Calculated properties

compound, system, functional, remark, result
P42/nmc HfO2 containing 1.56% uncompensated V_O per O site, "σ = 0, Hf32O63 supercell", r2SCAN+rVV10, not checked against measurements, tr(ε∞)/3 4.92
gas-phase reaction SnMe3(NEt2) → SnMe3(NHEt) + C2H4, -, transition-state theory on CCSD(T)//PBE0-D3(BJ), not checked against measurements, log10 of the high-pressure-limit rate constant in s⁻¹ at 200 °C -14.6; log10 of the high-pressure-limit rate constant in s⁻¹ at 300 °C -9.7; log10 of the high-pressure-limit rate constant in s⁻¹ at 400 °C -6.3
a free-standing (100) film of 6 cation layers cut from polar orthorhombic (Pca21) HfO2, "polar axis c, with 2 HF taken up on each face per 25 Å² cell", one-shot HSE06 on r2SCAN+rVV10 orbitals and geometries, this method missed its lab check; sensitive to the arrangement of H; the k-mesh can miss a band edge, E_vac − E_VBM(bulk) averaged over both surfaces 8.34 eV
interstitial O in amorphous In-Ga-Zn-O with an In:Ga:Zn atomic ratio of 4:2:3, "at a site where it rests at charge 0 as a peroxide ion, with O bonded to In at 2.12 Å, In at 2.20 Å, In at 2.55 Å, and O bonded to Zn at 1.94 Å, In at 2.18 Å, Ga at 2.23 Å, Fermi level at the conduction band minimum, against ½O2", DD-PBE0, "a learned potential made the glass; not checked against measurements, and a related check on crystals missed; one site in one model; includes a lasting rearrangement of the glass", energy required to form the defect in charge state -2 -1.53 eV
unsupported 10-cation-layer ZrO2 (101) slab cleaved from the tetragonal P42/nmc phase, "orientation given in the axes of a 3.6 × 3.6 × 5.2 Å cell, both faces clean", r2SCAN+rVV10, not checked against measurements, "surface stress f along the 7.19 Å cell axis (f > 0 for tension) 5.56 N/m; transverse surface stress (90° to the 7.19 Å cell axis, tensile > 0) 4.77 N/m; absolute in-plane shear surface stress parallel to the 7.19 Å cell edge 0.04 N/m"
Si-Si scission by OH⁻(aq) (Si model cluster: SiF3-SiH3), "3 additional explicit water molecules, 1 M etchant, associative mechanism", LC-ωPBE-D3(BJ)/SMD//B3LYP-D4, this method missed its lab check, Gibbs free energy of the product complex relative to the separated reactants at 25 °C -171.8 kJ mol⁻¹
reaction of surface-bound MoNF with one hydrogen adatom that leaves MoN and HF adsorbed on the Mo/N-terminated (001) face of beta-phase Mo2N, -, r2SCAN+rVV10//rev-vdW-DF2, "the same calculation in rev-vdW-DF2 missed its lab check; the saddle is only one stage's, and another may be higher; DFT didn't follow the whole path", "ETS − EIS, with the reactants adsorbed separately as the initial state 2.31 eV"
low-density amorphous InGaZnO4 (4.75 g/cm³), "O atom (bonded to 4 In; 2.82 Å from the defect) at an O vacancy holding one H (charge +1; as H on metal; the missing O was bonded to 3 In; nearest metals In at 2.2 Å, In at 2.2 Å, In at 3.0 Å, Zn at 3.2 Å and In at 3.7 Å)", r2SCAN, "not checked against measurements; a learned potential made the glass; without the cell's charged background, about 0.2 eV higher per unit of positive charge; with the core hole its sign may differ", initial-state O 1s core-level binding energy shift relative to the O average in the defect-free film 0.41 eV; change in the atom's initial-state O 1s binding energy on introducing the defect 0.29 eV